formula; space group; case; theory; result
CdHgTe2; Pmn21; -; r2SCAN; calculated smallest direct gap 0.271 eV
α-CF4; C2/c; at 4 GPa; rVV10; lowest optical phonon at the zone centre (negative if imaginary) 75.17 cm⁻¹
CaMgTe2; R-3m; -3.6% biaxial strain in the (0001) plane, other dimensions held; MACE-MPA-0 (machine-learned potential); "energy relative to the unstrained cell 25.82 meV/atom; mean in-plane stress, positive in tension -4.228 GPa"
Ti2S; P6_3/mmc; -; HSE06; formation energy -1.1 eV/atom